Computed values

With r²SCAN, we obtain for orthorhombic Al$_2$InGaPSb$_3$ (Amm2) (remark: without LO-TO splitting) a highest zone-center phonon of 356 cm-1. Calculations on monoclinic Pb$_2$Sb$_2$O$_4$IBr (Pm) with mBEEF yield a formation energy of -1.29 eV/atom. With r²SCAN, we obtain for Hf2BSe (R3m) (on the lattice of Hf2CSe) a resistivity times mean free path, ρλ (in the basal plane) of 12.79 10⁻¹⁶ Ω m² and a resistivity times mean free path, ρλ (along c) of 36.57 10⁻¹⁶ Ω m². With HSE06+D3(BJ), we obtain for triclinic P$_2$S$_3$ (P$\bar{1}$) a theoretical band gap of 2.70 eV. With GGA-PBEsol, we obtain for tetragonal Be$_2$CdHgS$_4$ (I$\bar{4}$) a formation energy of -0.72 eV/atom. With rev-vdW-DF2, we obtain for Ag2AuCu2 (Cm) a density of states within about 0.4 eV of the Fermi level of 0.283 states/eV per atom. Calculations on hexagonal Cs$_3$AsO$_4$ (P6$_3$) with HSE yield a bulk modulus of 7 GPa. With GFN1-xTB (tight binding), we obtain for trigonal Zr$_3$SSe$_5$ (P3m1) (biaxial ε$_∥$ = +2%, (0001) plane) (remark: doubtful: it relaxed to a cell whose proportions differ from the given one's by over 8%) a volume of 24.5 Å³/atom.